Computed values

At the r2SCAN on r2SCAN+rVV10 geometries level, an antipolar Pbca ZrO<sub>2</sub> (010) slab in vacuum (6 cation layers) (indexed with a = 10.1 Å, b = 5.3 Å, c = 5.1 Å, coverage of 2 HF per 51 Å² on each surface) (remark: not checked against measurements) shows a surface energy γ (mean of both faces, relative to the crystal and free HF at 0 K) of 0.09 J m⁻², an energy measured from the monoclinic (P21/c) bulk and a reservoir of free HF at 0 K of 63.1 meV per cation and an E(parent bulk) − E(monoclinic P21/c bulk) of 39.8 meV per cation.
According to LDA on r2SCAN+rVV10 geometries, a free-standing (101) film of 5 cation layers cut from tetragonal (P42/nmc) Hf0.5Zr0.5O2 (indexed on a 3.6 × 3.6 × 5.2 Å cell, Hf and Zr in alternate planes, 1×2 cell, bare) (remark: not checked against measurements; it may have no barrier to the lower form; only metastable) has a surface energy γ (mean of both faces) of 1.43 J m⁻², a total energy relative to the bulk m-phase (P21/c) of 485.8 meV per cation and a magnitude of the vacuum-level step across the film of 0.02 eV.
At the r2SCAN+rVV10 level, a free-standing (10-10) film of 8 cation layers cut from hexagonal (P-3m1) La<sub>2</sub>O<sub>3</sub> (indices defined for lattice constants 3.9, 3.9, 6.1 Å, nothing adsorbed) (remark: not checked against measurements) shows a surface energy γ (mean of both faces) of 1.65 J m⁻², an energy above bulk hexagonal (P-3m1) of 307.3 meV per cation and a magnitude of the vacuum-level step across the film of 0.04 eV.